Mo2W2S3Se5 (P3m1, trigonal), Va_{Se}⁰ defect (site 1 of 5), 36-atom cell, chemical potentials of the pure elements by LDA (remark: doubtful: it includes the strain energy of another functional's geometry) => defect formation enthalpy ΔHf 3.3 eV
SnZrS3Se (P3m1, trigonal), Va_{S}⁰ defect (site 2 of 3), 24-atom cell, chemical potentials of the pure elements by LDA (remark: doubtful: it includes the strain energy of another functional's geometry) => defect formation enthalpy ΔHf 4.0 eV